Relaxed structures from a DFT study of a Ga vacancy near the interface of pseudomorphic Al0.25Ga0.75N on GaN(0001)

They can include metastable forms and reference structures, such as a clean host or a free molecule. Learned potentials proposed many of the starting structures, and made any amorphous part.

A periodic cell (Al20Ga139N160, charge +1), relaxed in r2SCAN:
319
Lattice="12.7344 0 0 0 11.0283 0 0 0 25.7721" pbc="T T T"
N 3.213 1.838 0.604
N 1.642 4.56 0.603
N 0.026 7.332 0.628
N 0.023 1.831 0.685
N 6.395 1.818 0.721
N 9.574 1.824 0.662
N 4.791 4.565 0.656
N 7.983 4.58 0.715
N 11.175 4.581 0.685
N 3.194 7.334 0.677
N 6.381 7.332 0.659
N 9.569 7.34 0.704
N 1.613 10.099 0.696
N 4.789 10.086 0.71
N 7.976 10.089 0.71
N 11.161 10.095 0.701
Ga 1.623 0.916 1.312
Ga 4.789 0.905 1.326
Ga 7.992 0.901 1.347
Ga 11.162 0.909 1.333
Ga 0.037 3.668 1.312
Ga 3.209 3.652 1.317
Ga 6.388 3.659 1.341
Ga 9.58 3.656 1.336
Ga 1.607 6.405 1.297
Ga 4.79 6.413 1.313
Ga 7.972 6.423 1.34
Ga 11.171 6.425 1.323
Ga 0.021 9.166 1.323
Ga 3.196 9.169 1.34
Ga 6.383 9.164 1.342
Ga 9.57 9.176 1.349
N 1.612 0.913 3.266
N 4.783 0.909 3.278
N 7.977 0.908 3.295
N 11.159 0.911 3.283
N 0.023 3.67 3.265
N 3.198 3.663 3.266
N 6.379 3.667 3.287
N 9.569 3.664 3.286
N 1.603 6.413 3.255
N 4.787 6.418 3.268
N 7.97 6.425 3.289
N 11.159 6.424 3.276
N 0.015 9.175 3.276
N 3.194 9.174 3.287
N 6.379 9.176 3.291
N 9.565 9.181 3.296
Ga 0.019 1.831 3.916
Ga 3.197 1.828 3.928
Ga 6.379 1.827 3.926
Ga 9.568 1.828 3.935
Ga 1.608 4.584 3.921
Ga 4.787 4.585 3.925
Ga 7.974 4.585 3.927
Ga 11.162 4.587 3.92
Ga 0.017 7.339 3.92
Ga 3.193 7.334 3.916
Ga 6.375 7.339 3.93
Ga 9.566 7.341 3.929
Ga 1.604 10.101 3.919
Ga 4.785 10.098 3.926
Ga 7.971 10.097 3.935
Ga 11.159 10.099 3.927
N 0.009 1.835 5.872
N 3.19 1.834 5.878
N 6.373 1.832 5.88
N 9.559 1.833 5.885
N 1.6 4.59 5.874
N 4.78 4.589 5.877
N 7.966 4.589 5.881
N 11.153 4.589 5.875
N 0.009 7.346 5.875
N 3.188 7.344 5.872
N 6.371 7.345 5.882
N 9.559 7.346 5.882
N 1.598 10.106 5.874
N 4.781 10.104 5.88
N 7.965 10.103 5.887
N 11.151 10.104 5.88
Ga 1.597 0.915 6.52
Ga 4.781 0.914 6.523
Ga 7.964 0.914 6.524
Ga 11.152 0.915 6.521
Ga 0.008 3.671 6.52
Ga 3.189 3.672 6.522
Ga 6.373 3.671 6.522
Ga 9.559 3.672 6.522
Ga 1.598 6.427 6.52
Ga 4.778 6.427 6.522
Ga 7.964 6.428 6.522
Ga 11.15 6.428 6.52
Ga 0.008 9.185 6.519
Ga 3.188 9.184 6.518
Ga 6.371 9.185 6.524
Ga 9.558 9.185 6.524
N 1.591 0.919 8.475
N 4.774 0.919 8.478
N 7.957 0.92 8.479
N 11.144 0.92 8.476
N 0 3.676 8.477
N 3.182 3.676 8.477
N 6.365 3.676 8.48
N 9.55 3.677 8.477
N 1.592 6.433 8.476
N 4.773 6.433 8.477
N 7.957 6.433 8.478
N 11.143 6.433 8.475
N 0.001 9.191 8.475
N 3.182 9.19 8.477
N 6.365 9.19 8.479
N 9.55 9.191 8.481
Ga 0 1.838 9.117
Ga 3.182 1.839 9.116
Ga 6.365 1.838 9.12
Ga 9.55 1.839 9.116
Ga 1.592 4.596 9.118
Ga 4.772 4.596 9.119
Ga 7.958 4.596 9.118
Ga 11.141 4.596 9.117
Ga -0.001 7.353 9.114
Ga 3.182 7.352 9.118
Ga 6.364 7.352 9.116
Ga 9.549 7.351 9.117
Ga 1.59 10.111 9.117
Ga 4.774 10.111 9.119
Ga 7.955 10.11 9.118
Ga 11.144 10.111 9.116
N 3.176 1.844 11.072
N 6.358 1.841 11.079
N 9.543 1.843 11.072
N 12.729 1.841 11.076
N 1.586 4.603 11.077
N 4.764 4.602 11.077
N 7.951 4.601 11.078
N 11.132 4.601 11.075
N 3.176 7.357 11.078
N 6.357 7.357 11.073
N 9.541 7.354 11.076
N 12.727 7.359 11.07
N 1.584 10.118 11.077
N 4.769 10.117 11.079
N 7.947 10.116 11.077
N 11.138 10.117 11.075
Ga 1.587 0.928 11.719
Ga 4.764 0.927 11.72
Ga 7.95 0.926 11.716
Ga 11.134 0.928 11.715
Ga 3.174 3.68 11.717
Ga 6.356 3.681 11.708
Ga 9.54 3.681 11.715
Ga 12.725 3.682 11.704
Ga 1.582 6.441 11.714
Ga 4.767 6.439 11.718
Ga 7.947 6.439 11.716
Ga 11.136 6.44 11.712
Ga 3.176 9.197 11.709
Ga 6.357 9.194 11.717
Ga 9.542 9.197 11.7
Ga 12.728 9.197 11.713
N 7.972 0.948 13.682
N 1.612 0.953 13.686
N 4.727 0.951 13.688
N 11.101 0.951 13.681
N 3.166 3.652 13.682
N 6.346 3.685 13.662
N 9.532 3.652 13.681
N 12.718 3.687 13.656
N 1.547 6.465 13.679
N 4.789 6.457 13.684
N 7.908 6.46 13.681
N 11.158 6.462 13.677
N 3.17 9.203 13.663
N 6.349 9.163 13.684
N 9.536 9.202 13.652
N 12.723 9.17 13.678
Ga 6.35 1.85 14.304
Al 9.535 1.849 14.278
Al 3.169 1.856 14.293
Ga 12.723 1.853 14.301
Ga 1.574 4.609 14.29
Ga 4.754 4.603 14.303
Ga 7.936 4.604 14.297
Ga 11.126 4.606 14.291
Ga 3.17 7.363 14.298
Al 6.346 7.361 14.286
Ga 9.533 7.363 14.286
Al 12.719 7.367 14.276
Ga 1.579 10.127 14.297
Ga 4.761 10.125 14.302
Ga 7.942 10.118 14.291
Ga 11.127 10.122 14.287
N 3.166 1.872 16.201
N 9.531 1.851 16.176
N 1.531 4.601 16.25
N 6.335 7.36 16.189
N 9.523 7.401 16.247
N 12.712 7.376 16.173
N 11.092 10.109 16.248
N 6.343 1.888 16.273
N 12.725 1.895 16.272
N 4.769 4.584 16.273
N 7.891 4.586 16.263
N 11.148 4.592 16.255
N 3.167 7.402 16.264
N 1.609 10.121 16.264
N 4.726 10.117 16.269
N 7.966 10.101 16.253
Ga 11.12 0.94 16.846
Ga 9.521 3.682 16.846
Ga 1.558 6.455 16.85
Ga 11.123 6.457 16.84
Al 9.531 9.204 16.842
Ga 12.717 9.209 16.845
Ga 4.742 0.948 16.88
Ga 7.946 0.931 16.85
Ga 1.594 0.951 16.877
Ga 3.132 3.704 16.884
Al 6.329 3.689 16.872
Al 12.715 3.705 16.859
Ga 4.755 6.436 16.871
Ga 7.928 6.448 16.852
Al 3.166 9.208 16.853
Ga 6.345 9.194 16.858
N 3.167 9.209 18.748
N 9.534 9.205 18.737
N 7.976 0.941 18.812
N 11.099 0.962 18.808
N 9.506 3.65 18.809
N 6.301 3.688 18.784
N 12.703 3.716 18.762
N 1.519 6.496 18.803
N 7.893 6.461 18.814
N 11.144 6.479 18.799
N 6.337 9.152 18.824
N 12.723 9.197 18.807
N 1.643 0.989 18.865
N 4.701 0.981 18.863
N 3.082 3.706 18.87
N 4.77 6.425 18.853
Ga 6.362 1.845 19.426
Al 9.534 1.849 19.405
Ga 12.721 1.875 19.395
Ga 7.91 4.602 19.413
Ga 11.097 4.62 19.39
Al 6.329 7.343 19.421
Ga 3.152 7.374 19.401
Ga 9.518 7.373 19.403
Al 12.696 7.397 19.391
Ga 1.59 10.142 19.414
Ga 4.747 10.125 19.417
Ga 7.944 10.105 19.41
Ga 11.118 10.129 19.405
Al 3.175 1.94 19.476
Ga 4.692 4.563 19.469
Ga 1.495 4.681 19.559
N 9.559 1.838 21.296
N 6.298 7.286 21.313
N 12.696 7.4 21.278
N 6.414 1.833 21.381
N 0.026 1.928 21.354
N 7.865 4.565 21.373
N 11.115 4.603 21.35
N 3.136 7.36 21.36
N 9.512 7.39 21.362
N 4.724 10.098 21.376
N 7.977 10.059 21.368
N 11.106 10.11 21.365
N 1.651 10.17 21.375
N 3.318 2.104 21.468
N 4.643 4.331 21.529
Ga 1.512 6.343 21.849
Al 12.656 3.712 21.926
Ga 4.837 0.916 22.011
Ga 7.998 0.885 21.98
Ga 11.146 0.936 21.967
Ga 1.622 1.015 21.997
N 3.363 3.56 22.046
Al 6.375 3.592 22.019
Ga 9.512 3.666 21.971
Ga 4.693 6.376 21.995
Ga 7.924 6.424 21.979
Ga 11.121 6.466 21.956
Ga 0.009 9.22 21.965
Al 3.168 9.185 21.972
Ga 6.347 9.15 21.973
Al 9.548 9.185 21.97
N 3.322 3.55 23.625
N 0.037 3.674 23.797
N 1.569 6.408 23.835
N 1.655 0.936 23.923
N 4.8 0.888 23.942
N 8.031 0.911 23.931
N 11.139 0.934 23.917
N 6.427 3.632 23.886
N 9.581 3.622 23.921
N 4.817 6.421 23.923
N 7.937 6.432 23.929
N 11.186 6.447 23.906
N 0.022 9.141 23.913
N 6.384 9.118 23.923
N 3.195 9.167 23.857
N 9.57 9.177 23.859
Ga 1.648 4.562 24.404
Ga 0.024 1.838 24.517
Al 3.244 1.784 24.48
Al 9.58 1.823 24.542
Ga 4.844 4.56 24.481
Ga 7.996 4.579 24.546
Ga 11.171 4.594 24.512
Al 0.018 7.33 24.5
Ga 3.18 7.328 24.501
Al 6.382 7.327 24.539
Ga 9.563 7.347 24.53
Ga 1.612 10.091 24.524
Ga 4.793 10.06 24.541
Ga 7.981 10.081 24.536
Ga 11.158 10.095 24.527
Ga 6.416 1.803 24.559

A periodic cell (Al20Ga139N160, charge +1), relaxed in r2SCAN:
319
Lattice="12.7344 0 0 0 11.0283 0 0 0 25.7721" pbc="T T T"
N 3.185 1.816 0.68
N 6.372 1.829 0.718
N 9.554 1.829 0.683
N 1.585 4.591 0.723
N 4.787 4.588 0.713
N 7.963 4.585 0.721
N 11.142 4.585 0.711
N 3.181 7.342 0.709
N 6.371 7.343 0.668
N 9.554 7.342 0.711
N 12.732 7.344 0.67
N 1.595 10.093 0.725
N 4.776 10.094 0.715
N 7.964 10.099 0.716
N 11.138 10.098 0.725
N 0 1.818 0.751
Ga 4.776 0.906 1.345
Ga 3.188 3.658 1.326
Ga 1.587 6.432 1.347
Ga 4.782 6.429 1.338
Ga 7.955 6.431 1.348
Ga 11.148 6.428 1.349
Ga 6.369 9.174 1.344
Ga 1.604 0.902 1.361
Ga 7.963 0.909 1.353
Ga 11.134 0.904 1.368
Ga -0.001 3.665 1.359
Ga 6.368 3.665 1.356
Ga 9.553 3.662 1.354
Ga 0 9.175 1.351
Ga 3.187 9.177 1.358
Ga 9.55 9.177 1.361
N 1.596 0.911 3.308
N 4.775 0.913 3.297
N 7.961 0.913 3.3
N 11.138 0.912 3.311
N -0.001 3.67 3.305
N 3.185 3.667 3.288
N 6.368 3.67 3.303
N 9.552 3.668 3.3
N 1.59 6.428 3.298
N 4.778 6.428 3.292
N 7.958 6.428 3.296
N 11.144 6.427 3.297
N -0.001 9.181 3.301
N 3.185 9.182 3.305
N 6.368 9.182 3.296
N 9.55 9.182 3.307
Ga 0.001 1.83 3.941
Ga 3.187 1.834 3.941
Ga 6.367 1.831 3.938
Ga 9.549 1.832 3.948
Ga 1.596 4.588 3.935
Ga 4.773 4.59 3.934
Ga 7.96 4.591 3.939
Ga 11.143 4.591 3.942
Ga 0 7.346 3.943
Ga 3.185 7.344 3.937
Ga 6.367 7.346 3.939
Ga 9.551 7.345 3.941
Ga 1.593 10.099 3.942
Ga 4.777 10.102 3.938
Ga 7.958 10.102 3.941
Ga 11.143 10.1 3.945
N 0 1.836 5.891
N 3.185 1.836 5.891
N 6.367 1.836 5.889
N 9.549 1.836 5.895
N 1.593 4.592 5.887
N 4.775 4.593 5.886
N 7.959 4.593 5.889
N 11.142 4.593 5.891
N 0 7.349 5.892
N 3.184 7.348 5.888
N 6.367 7.35 5.889
N 9.55 7.349 5.891
N 1.592 10.106 5.892
N 4.776 10.107 5.889
N 7.958 10.107 5.891
N 11.142 10.106 5.894
Ga 1.592 0.917 6.528
Ga 4.776 0.916 6.529
Ga 7.957 0.916 6.53
Ga 11.142 0.916 6.53
Ga 0 3.674 6.529
Ga 3.184 3.675 6.528
Ga 6.366 3.674 6.528
Ga 9.549 3.675 6.53
Ga 1.592 6.43 6.527
Ga 4.775 6.43 6.527
Ga 7.958 6.431 6.529
Ga 11.141 6.431 6.53
Ga 0 9.188 6.53
Ga 3.184 9.187 6.528
Ga 6.367 9.188 6.529
Ga 9.549 9.187 6.53
N 1.591 0.921 8.479
N 4.775 0.92 8.48
N 7.956 0.92 8.481
N 11.141 0.921 8.48
N 3.183 3.678 8.479
N 6.366 3.677 8.482
N 9.548 3.679 8.481
N 12.733 3.678 8.482
N 1.591 6.434 8.479
N 4.775 6.434 8.479
N 7.957 6.434 8.48
N 11.14 6.435 8.481
N 3.184 9.191 8.481
N 6.366 9.191 8.48
N 9.548 9.191 8.483
N 12.733 9.192 8.48
Ga -0.001 1.838 9.117
Ga 3.184 1.84 9.114
Ga 6.366 1.839 9.12
Ga 9.548 1.84 9.115
Ga 1.593 4.597 9.116
Ga 4.774 4.598 9.118
Ga 7.958 4.598 9.119
Ga 11.14 4.597 9.118
Ga -0.001 7.354 9.114
Ga 3.184 7.352 9.116
Ga 6.366 7.354 9.117
Ga 9.548 7.353 9.118
Ga 1.591 10.112 9.115
Ga 4.776 10.112 9.118
Ga 7.955 10.112 9.119
Ga 11.142 10.111 9.116
N 3.184 1.844 11.064
N 6.365 1.842 11.075
N 9.547 1.844 11.066
N 12.733 1.84 11.072
N 1.593 4.602 11.07
N 4.773 4.602 11.072
N 7.958 4.602 11.073
N 11.137 4.602 11.072
N 3.184 7.355 11.07
N 6.365 7.358 11.069
N 9.546 7.355 11.072
N 12.732 7.359 11.065
N 1.589 10.116 11.068
N 4.777 10.117 11.072
N 7.954 10.117 11.073
N 11.141 10.116 11.07
Ga 1.595 0.925 11.704
Ga 4.772 0.926 11.711
Ga 7.958 0.926 11.712
Ga 11.136 0.925 11.705
Ga 3.183 3.68 11.706
Ga 6.365 3.682 11.703
Ga 9.546 3.68 11.708
Ga 12.733 3.682 11.694
Ga 1.589 6.441 11.704
Ga 4.776 6.439 11.71
Ga 7.954 6.439 11.71
Ga 11.141 6.441 11.704
Ga 3.183 9.196 11.695
Ga 6.365 9.194 11.711
Ga 9.547 9.196 11.697
Ga 12.733 9.197 11.704
N 12.732 3.685 13.643
N 3.184 9.2 13.642
N 9.545 9.2 13.644
N 1.626 0.946 13.662
N 4.742 0.947 13.672
N 7.987 0.947 13.674
N 11.103 0.945 13.664
N 3.183 3.649 13.665
N 9.545 3.649 13.669
N 6.364 3.686 13.653
N 1.559 6.463 13.662
N 4.804 6.458 13.671
N 7.923 6.457 13.672
N 11.169 6.464 13.664
N 6.364 9.163 13.672
N 12.732 9.169 13.663
Ga 6.364 1.847 14.286
Al 9.547 1.849 14.274
Ga 12.732 1.838 14.262
Al 3.182 1.851 14.272
Ga 1.594 4.607 14.269
Ga 4.771 4.603 14.288
Ga 7.956 4.603 14.288
Ga 11.137 4.607 14.269
Ga 3.183 7.364 14.277
Al 6.364 7.361 14.272
Ga 9.544 7.363 14.278
Al 12.732 7.367 14.257
Ga 1.593 10.119 14.276
Ga 4.772 10.119 14.284
Ga 7.955 10.119 14.285
Ga 11.137 10.118 14.277
N 12.732 7.376 16.148
N 3.182 1.859 16.172
N 6.365 1.884 16.245
N 9.549 1.857 16.176
N 12.731 1.867 16.212
N 1.56 4.595 16.226
N 11.169 4.596 16.227
N 3.183 7.404 16.233
N 6.364 7.363 16.168
N 9.542 7.401 16.236
N 1.626 10.105 16.234
N 4.742 10.105 16.244
N 7.986 10.105 16.246
N 11.104 10.104 16.235
N 4.798 4.586 16.25
N 7.928 4.586 16.254
Ga 1.598 0.934 16.834
Ga 4.765 0.937 16.845
Ga 7.961 0.935 16.845
Ga 11.136 0.931 16.834
Al 6.36 3.685 16.843
Ga 9.557 3.688 16.846
Al 12.733 3.67 16.774
Ga 4.775 6.449 16.842
Ga 7.947 6.449 16.842
Ga 1.58 6.46 16.819
Ga 11.149 6.463 16.815
Ga -0.001 9.207 16.828
Al 3.182 9.203 16.839
Ga 6.362 9.194 16.845
Al 9.546 9.201 16.835
Ga 3.17 3.689 16.855
N 12.73 3.636 18.64
N 6.363 3.682 18.735
N 3.181 9.202 18.735
N 9.548 9.196 18.733
N 11.106 0.947 18.8
N 1.625 0.953 18.792
N 4.739 0.958 18.803
N 7.997 0.953 18.811
N 3.139 3.677 18.842
N 9.583 3.671 18.841
N 1.543 6.484 18.774
N 4.798 6.468 18.794
N 7.921 6.459 18.808
N 11.184 6.487 18.771
N -0.001 9.194 18.782
N 6.363 9.162 18.805
Ga 1.503 4.617 19.338
Ga 11.228 4.623 19.316
Ga 0.003 1.841 19.386
Al 3.176 1.866 19.424
Ga 6.363 1.853 19.407
Al 9.56 1.852 19.391
Ga 4.759 4.605 19.432
Ga 7.948 4.601 19.391
Al -0.001 7.407 19.386
Ga 3.174 7.364 19.392
Al 6.355 7.357 19.407
Ga 9.552 7.36 19.39
Ga 1.602 10.128 19.402
Ga 4.764 10.123 19.409
Ga 7.962 10.11 19.397
Ga 11.132 10.117 19.397
N 0.812 4.828 21.19
N 11.836 4.805 21.202
N 3.186 1.687 21.27
N 9.561 1.824 21.296
N 4.954 4.672 21.315
N 6.368 7.355 21.301
N 12.726 7.511 21.275
N 0.001 1.797 21.365
N 6.379 1.866 21.373
N 7.945 4.577 21.364
N 3.148 7.363 21.36
N 9.569 7.358 21.36
N 1.633 10.09 21.364
N 4.749 10.072 21.37
N 7.997 10.07 21.362
N 11.084 10.101 21.362
Ga 1.633 0.902 21.995
Ga 4.764 0.93 21.984
Ga 7.939 0.874 21.978
Ga 11.131 0.888 21.994
Al 6.325 3.662 21.98
Ga 4.755 6.425 21.979
Ga 7.951 6.443 21.977
Ga 1.498 6.518 21.963
Ga 11.228 6.531 21.962
Al 3.181 9.179 21.968
Ga 6.363 9.177 21.977
Al 9.553 9.173 21.97
Ga 12.729 9.265 21.986
Al 0.041 3.465 22.115
Ga 9.3 3.505 22.078
N 1.625 0.914 23.948
N 4.753 0.92 23.937
N 8.004 0.929 23.93
N 11.109 0.923 23.945
N 0.003 3.621 23.936
N 9.561 3.623 23.941
N 6.382 3.663 23.87
N 1.542 6.443 23.912
N 7.926 6.444 23.929
N 11.186 6.441 23.912
N 4.81 6.453 23.932
N 6.373 9.142 23.931
N 3.183 9.175 23.863
N 9.553 9.174 23.863
N 12.731 9.152 23.94
N 3.183 3.623 24.101
Al 3.19 1.815 24.535
Ga 6.367 1.829 24.543
Ga 1.604 4.589 24.528
Ga 4.775 4.584 24.503
Ga 11.164 4.595 24.543
Ga 3.182 7.342 24.53
Al 6.365 7.347 24.544
Ga 9.553 7.345 24.535
Ga 4.773 10.091 24.536
Ga 7.966 10.091 24.541
Ga 0.009 1.785 24.595
Al 9.559 1.803 24.575
Ga 7.936 4.603 24.56
Al 0 7.353 24.551
Ga 1.603 10.086 24.55
Ga 11.134 10.087 24.553

A periodic cell (Al20Ga139N160, charge +1), relaxed in r2SCAN:
319
Lattice="12.7344 0 0 0 11.0283 0 0 0 25.7721" pbc="T T T"
N 3.156 1.824 0.636
N 4.725 4.551 0.575
N 6.352 7.333 0.649
N 6.353 1.821 0.705
N 9.537 1.821 0.67
N 12.715 1.815 0.736
N 1.583 4.574 0.682
N 7.94 4.579 0.697
N 11.129 4.577 0.723
N 3.169 7.336 0.701
N 9.541 7.337 0.707
N 12.726 7.328 0.666
N 1.58 10.079 0.728
N 4.758 10.093 0.709
N 7.948 10.091 0.711
N 11.131 10.087 0.717
Ga 1.582 0.898 1.348
Ga 4.754 0.91 1.327
Ga 7.948 0.906 1.341
Ga 3.174 3.65 1.32
Ga 6.331 3.668 1.3
Ga 9.528 3.653 1.343
Ga 1.578 6.417 1.337
Ga 4.766 6.39 1.288
Ga 7.94 6.42 1.33
Ga 11.131 6.418 1.348
Ga 6.353 9.164 1.334
Ga 11.114 0.9 1.356
Ga 12.719 3.658 1.353
Ga 3.177 9.169 1.359
Ga 9.535 9.171 1.354
Ga 12.719 9.161 1.354
N 1.585 0.905 3.294
N 4.758 0.909 3.28
N 7.947 0.908 3.292
N 11.128 0.906 3.303
N 3.173 3.661 3.271
N 6.346 3.67 3.262
N 9.537 3.661 3.293
N 12.726 3.665 3.297
N 1.58 6.417 3.284
N 4.766 6.409 3.253
N 7.947 6.423 3.283
N 11.134 6.423 3.296
N 3.175 9.173 3.301
N 6.355 9.174 3.286
N 9.539 9.178 3.301
N 12.723 9.173 3.301
Ga 3.174 1.827 3.933
Ga 6.353 1.833 3.916
Ga 9.536 1.827 3.94
Ga 12.724 1.824 3.935
Ga 1.585 4.581 3.931
Ga 4.763 4.582 3.922
Ga 7.941 4.583 3.918
Ga 11.13 4.583 3.933
Ga 3.18 7.331 3.921
Ga 6.352 7.335 3.92
Ga 9.538 7.339 3.934
Ga 12.726 7.337 3.941
Ga 1.583 10.094 3.937
Ga 4.768 10.099 3.928
Ga 7.945 10.097 3.931
Ga 11.131 10.095 3.941
N 3.177 1.834 5.884
N 6.359 1.835 5.874
N 9.543 1.832 5.89
N 12.728 1.831 5.887
N 1.587 4.588 5.883
N 4.767 4.589 5.876
N 7.949 4.588 5.875
N 11.136 4.588 5.886
N 3.179 7.343 5.877
N 6.357 7.344 5.875
N 9.543 7.345 5.886
N 12.73 7.344 5.89
N 1.586 10.102 5.888
N 4.769 10.105 5.881
N 7.951 10.103 5.884
N 11.136 10.102 5.892
Ga 1.586 0.913 6.525
Ga 4.77 0.915 6.52
Ga 7.949 0.914 6.521
Ga 11.136 0.914 6.527
Ga 3.178 3.671 6.524
Ga 6.359 3.671 6.52
Ga 9.541 3.672 6.522
Ga 12.728 3.671 6.525
Ga 1.589 6.426 6.524
Ga 4.769 6.426 6.521
Ga 7.95 6.426 6.518
Ga 11.136 6.427 6.526
Ga 3.179 9.182 6.521
Ga 6.36 9.183 6.519
Ga 9.542 9.184 6.526
Ga 12.729 9.184 6.528
N 1.59 0.92 8.48
N 4.773 0.92 8.475
N 7.955 0.92 8.476
N 11.141 0.92 8.481
N -0.001 3.677 8.482
N 3.182 3.678 8.478
N 6.364 3.677 8.477
N 9.548 3.678 8.477
N 1.591 6.433 8.479
N 4.773 6.433 8.476
N 7.956 6.433 8.474
N 11.14 6.433 8.48
N 3.182 9.19 8.478
N 6.364 9.19 8.474
N 9.548 9.191 8.482
N 12.732 9.191 8.482
Ga 3.183 1.84 9.114
Ga 6.365 1.838 9.114
Ga 9.547 1.839 9.112
Ga 12.733 1.838 9.118
Ga 1.592 4.597 9.117
Ga 4.773 4.597 9.116
Ga 7.957 4.598 9.113
Ga 11.14 4.596 9.116
Ga -0.001 7.353 9.115
Ga 3.183 7.353 9.117
Ga 6.366 7.354 9.111
Ga 9.548 7.352 9.114
Ga 1.59 10.111 9.116
Ga 4.775 10.111 9.113
Ga 7.954 10.112 9.114
Ga 11.141 10.111 9.117
N 0.003 1.843 11.077
N 3.186 1.847 11.069
N 6.369 1.843 11.072
N 9.552 1.845 11.068
N 1.597 4.604 11.078
N 4.777 4.604 11.075
N 7.964 4.604 11.071
N 11.144 4.603 11.075
N 0.004 7.36 11.071
N 3.186 7.359 11.076
N 6.37 7.362 11.066
N 9.553 7.356 11.072
N 1.593 10.119 11.074
N 4.78 10.12 11.071
N 7.958 10.119 11.073
N 11.147 10.118 11.075
Ga 1.597 0.928 11.71
Ga 4.777 0.929 11.71
Ga 7.962 0.928 11.711
Ga 11.142 0.928 11.71
Ga 0.004 3.683 11.702
Ga 3.188 3.683 11.711
Ga 6.372 3.683 11.699
Ga 9.553 3.682 11.708
Ga 1.594 6.443 11.711
Ga 4.782 6.444 11.707
Ga 7.96 6.442 11.709
Ga 11.146 6.442 11.708
Ga 0.003 9.198 11.71
Ga 3.188 9.202 11.7
Ga 6.369 9.198 11.71
Ga 9.552 9.198 11.698
N 6.377 3.688 13.65
N 9.555 9.203 13.649
N 1.631 0.952 13.676
N 4.75 0.954 13.673
N 7.994 0.952 13.675
N 11.117 0.95 13.676
N 0.01 3.688 13.659
N 3.192 3.656 13.68
N 9.559 3.654 13.671
N 1.569 6.465 13.681
N 4.816 6.468 13.671
N 7.935 6.465 13.671
N 11.18 6.464 13.673
N 0.008 9.171 13.675
N 3.192 9.211 13.653
N 6.37 9.173 13.674
Ga 0.008 1.846 14.286
Al 3.192 1.851 14.274
Ga 6.371 1.851 14.294
Al 9.555 1.853 14.274
Ga 1.602 4.609 14.284
Ga 4.791 4.613 14.278
Ga 7.969 4.61 14.286
Ga 11.148 4.609 14.282
Al 0.003 7.37 14.268
Ga 3.198 7.374 14.277
Al 6.378 7.372 14.273
Ga 9.556 7.366 14.286
Ga 1.599 10.127 14.291
Ga 4.784 10.133 14.294
Ga 7.965 10.124 14.287
Ga 11.146 10.121 14.283
N 3.192 1.86 16.176
N 9.558 1.858 16.172
N 4.83 4.603 16.238
N 7.948 4.597 16.244
N 11.189 4.592 16.247
N 0.005 7.376 16.17
N 3.201 7.42 16.241
N 6.383 7.38 16.168
N 9.565 7.402 16.247
N 8 10.111 16.247
N 11.118 10.106 16.245
N 0.012 1.882 16.254
N 6.367 1.891 16.257
N 1.579 4.599 16.272
N 1.632 10.12 16.257
N 4.753 10.13 16.26
Ga 11.137 0.934 16.841
Al 0.003 3.681 16.818
Ga 3.232 3.686 16.82
Al 6.39 3.697 16.847
Ga 11.156 6.449 16.849
Ga 1.602 6.486 16.798
Ga 4.803 6.463 16.845
Ga 7.963 6.456 16.849
Ga 0.006 9.21 16.844
Al 3.198 9.223 16.845
Al 9.556 9.204 16.843
Ga 1.617 0.948 16.87
Ga 7.97 0.941 16.85
Ga 4.767 0.958 16.885
Ga 9.565 3.687 16.854
Ga 6.375 9.211 16.852
N 0.035 3.677 18.745
N 6.401 3.698 18.726
N 3.197 9.229 18.738
N 9.557 9.2 18.738
N 11.115 0.947 18.8
N 1.655 0.979 18.847
N 7.997 0.961 18.808
N 3.227 3.694 18.811
N 9.594 3.657 18.816
N 1.582 6.497 18.803
N 4.829 6.495 18.788
N 7.94 6.475 18.807
N 11.2 6.456 18.814
N 0.013 9.171 18.808
N 6.365 9.2 18.811
N 4.704 1.013 18.873
Ga 1.634 4.632 19.119
Ga -0.001 1.828 19.411
Ga 6.377 1.883 19.417
Al 9.559 1.854 19.408
Ga 7.981 4.61 19.416
Ga 11.189 4.599 19.438
Al 0.006 7.373 19.398
Ga 3.231 7.4 19.387
Al 6.385 7.392 19.411
Ga 9.565 7.366 19.412
Ga 1.611 10.128 19.409
Ga 7.974 10.13 19.413
Ga 11.138 10.114 19.403
Ga 4.773 10.165 19.424
Al 3.159 1.954 19.504
Ga 4.844 4.643 19.481
N 9.562 1.841 21.297
N 5.006 4.683 21.334
N 0.028 7.338 21.292
N 3.228 7.434 21.346
N 6.403 7.434 21.294
N 12.712 1.795 21.356
N 6.377 1.904 21.369
N 11.371 4.528 21.393
N 8.04 4.585 21.369
N 9.597 7.372 21.369
N 1.628 10.072 21.367
N 8.011 10.112 21.369
N 11.109 10.07 21.363
N 4.723 10.202 21.384
N 3.025 2.065 21.489
Al 6.414 3.72 21.939
Ga 4.836 6.429 21.936
Ga 1.544 0.867 22.021
Ga 7.965 0.94 21.975
Ga 11.103 0.892 21.981
Ga 4.755 1.06 22.019
Ga 9.635 3.663 21.979
Ga 7.965 6.447 21.956
Ga 11.184 6.394 21.984
Ga 1.644 6.665 22.03
Al 3.212 9.241 21.981
Ga 6.37 9.241 21.973
Al 9.55 9.174 21.974
Ga 12.723 9.195 21.98
Al 0.144 3.484 22.09
N 2.349 3.202 22.299
N 2.972 3.477 23.636
N 6.375 3.652 23.837
N 4.721 0.939 23.948
N 7.983 0.928 23.929
N 11.089 0.912 23.934
N 9.551 3.619 23.929
N 12.703 3.638 23.92
N 1.558 6.422 23.911
N 4.798 6.448 23.897
N 7.918 6.444 23.915
N 11.171 6.425 23.931
N 6.355 9.149 23.925
N 12.717 9.11 23.927
N 3.175 9.172 23.866
N 9.54 9.172 23.864
N 1.571 0.855 23.956
Ga 4.737 4.551 24.325
Al 3.124 1.754 24.522
Ga 6.364 1.838 24.534
Al 9.536 1.822 24.549
Ga 1.554 4.553 24.524
Ga 7.946 4.585 24.518
Ga 3.208 7.344 24.539
Al 6.362 7.339 24.524
Ga 9.539 7.34 24.53
Ga 4.768 10.097 24.536
Ga 7.955 10.097 24.535
Ga 11.121 10.081 24.544
Ga 12.707 1.788 24.578
Ga 11.122 4.574 24.553
Al 12.707 7.325 24.554
Ga 1.575 10.047 24.562
